{"formula": "oxygen-vacancy–sulfur complex near the amorphous SiO₂/amorphous InGaZnO₄ interface (model no. 2)", "case": "1.3 Å into the amorphous InGaZnO4 from interface 2", "xc": "r²SCAN", "remark": "one site in one model; a metastable level in HSE06; the glass itself may hold the carrier; includes a wider rearrangement of the stack; an unsure charge correction; its depth differs with its charge; the same calculation in HSE06 missed its lab check", "E_t − E_v (+4/+3), a-InGaZnO₄ [eV]": 1.49}
{"formula": "O vacancy in the vicinity of the a-InGaZnO₄/a-Al₂O₃ interface", "case": "2.0 Å into the amorphous Al2O3 from interface 2", "xc": "r²SCAN", "remark": "one site in one model; one charge is only metastable; a lower structure may be missing; the same calculation in HSE06 missed its lab check", "E_t − E_v (+2/+1), a-InGaZnO₄ [eV]": 3.86, "E_t − E_v (+2/0), a-InGaZnO₄ [eV]": 2.96}